DFT results

Ga(OH)F2 [C2/c, No. 15] by HSE06 hybrid DFT -> calculated band gap 5.9 eV
LiLaOS [P4/nmm, No. 129] by r2SCANh -> calculated band gap 4.3 eV
rubidium tetrabromoaurate [C2/c, No. 15] by HSE06 hybrid DFT -> calculated band gap 2.4 eV
MnFe2As3 [P63/mmc, No. 194] by r2SCAN meta-GGA -> calculated band gap 0.0 eV